DFT results

H at an interstitial site in amorphous In-Si-Zn oxide (In:Si:Zn = 3:1:2 at. ratio) (145-atom sample no. 2) was studied in r2SCAN + transition-state theory (remark: a learned potential made the glass; not checked against measurements), where its ratio of proton to deuteron diffusivity at 100 °C equals 2.2, its ratio of proton to deuteron diffusivity at 200 °C equals 2.0, its ratio of proton to deuteron diffusivity at 300 °C equals 1.8 and its ratio of proton to deuteron diffusivity at 400 °C equals 1.6.
Within r2SCAN + transition-state theory, amorphous indium zinc oxide (In:Zn = 1:3 in atomic ratio) with interstitial hydrogen (153-atom sample no. 2) (remark: a learned potential made the glass; not checked against measurements) is found to have a ratio of proton to deuteron diffusivity at 100 °C of 1.3 and a ratio of proton to deuteron diffusivity at 200 °C of 1.2.